At the rev-vdW-DF2//r²SCAN+rVV10 level, the etch step *ReCl3 + *Cl → ReCl4(g) (the Re is an adatom, and takes Cl from the terrace) on Re(0001) with 3.8 Cl per nm² on its terrace (1.05 nm² cell) (remark: not checked against measurements; the open-shell product is less sure) shows an overall reaction energy to the desorbed products of 5.49 eV and a desorption energy of the gaseous product relative to its most stable adsorbed state found of 5.20 eV. According to r²SCAN+rVV10, the reaction H* + H* → H2(g) (recombinative desorption) at neighbouring atoms of two dimers in one row (Si-H and Si-H) on otherwise clean Si(001)-2x1 strained in plane by +1.5% (2.44 nm² simulation cell) (remark: a bare dimer is flat rather than buckled in some state; on this stretched face a flat dimer may be lower) has a transition-state interatomic distance of the H–H bond made in the reaction of 0.83 Å, a TS bond length of the shorter of the two Si–H bonds that are cleaved of 2.16 Å, a transition-state interatomic distance of the Si–H bond broken in the reaction, larger of two values of 2.17 Å and a lower bound on ν‡ (imaginary mode, absolute value) of 284 cm-1. According to TASK, an As dangling bond (backed by one As, one Ga and one In) with added F near the interface of Al2O3 on As-terminated In0.5Ga0.5As(001) (0.9 Å into the In0.5Ga0.5As from interface 1, the upper As-terminated (001) face of In0.5Ga0.5As against Al2O3) (remark: one site in one model; one charge is only metastable; a lower structure may be missing; the passivant doesn't stay bonded at the defect; the defect moves or rebonds away from this site; the same calculation in HSE06 missed its lab check) has a 0/-1 CTL relative to the In₀.₅Ga₀.₅As VBM of -0.43 eV. At the transition-state theory on r²SCAN+rVV10 level, bis(cyclopentadienyl)dimethylhafnium adsorbed on a full inhibitor layer of 3-hexyne (bound by hexyne → C6H9* + ½ H2; 3.4 per nm²) on bare W(110) (1.48 nm² cell, gas at 10 Pa) (remark: not checked against measurements; with estimated vibrations) shows a lg θeq for molecular adsorption at 250 °C, with no reactions considered of -8.7.